| compound | space group | method | calculated band gap with SOC [eV] |
|---|---|---|---|
| BiSbAs2 | Pm | r2SCAN+rVV10 | 0.00 |
| RhTl4SbCl12 | P4/mmm | HSE06 | 1.42 |
| Pd3CaBa2Sb4 | P-4m2 | HSE06 | 0.00 |
| Ta3VW | C2/m | r2SCAN | 0.00 |
| Al6PtIr5 | Cmmm | r2SCAN | 0.00 |
| Sn3InNi4La2 | P-4m2 | r2SCAN | 0.00 |
| ZrPdSrTe3 | P21/m | HSE06 | 0.00 |
| SrMg2Au4Al | R-3m | r2SCAN | 0.00 |
| RhCoAc2O6 | P21/c | r2SCAN+U | 0.00 |
| ordered Ge0.0625Si0.9375 | P-1 | HSE06 | 1.10 |
| Mg3HfPt12 | P4/mmm | r2SCAN | 0.00 |
| Pt3Pd2Sr | P6/mmm | r2SCAN | 0.00 |